Calculated properties

compound  space group  case  functional  volume [Å³ per atom]
Au2CdSiSe4  I-42m  -  PBE0  25.3
GaMo$_{3}$C$_{2}$  P6$_{3}$/mmc  -  PBEsol  12.1
MgCaGe  P$\bar{6}$2m  +2.4% [0001] uniaxial strain  PBEsol  22.9
C4Br2F6Te  C2/c  at 3 GPa  r2SCAN+D3(BJ)  15.3
Cu$_{4}$Ti  I4/m  biaxial ε$_{∥}$ = +1.5%, (001) plane  r2SCAN  12.4
InCuSbSe$_{4}$  Imma  -  SevenNet-0 (machine-learned potential)  25.5
Zn$_{6}$BeTe$_{7}$  R3  -  PET-OMAD-S (machine-learned potential)  27.1
In$_{8}$CoY$_{2}$  P4/mmm  -  GAM  23.9
K$_{2}$TeBrCl$_{5}$  I4mm  -2.4% [100] uniaxial strain  r2SCAN  29.9
Sn$_{2}$Cd$_{2}$AsSb$_{3}$  C2  biaxial ε$_{∥}$ = -1.5%, (100) plane  PBEsol  32.2
Cd$_{5}$MgSe$_{6}$  R3  -  r2SCAN  28.4
CoMn$_{4}$Nb$_{5}$  P4/mmm  -  PET-OMat-S (machine-learned potential)  14.5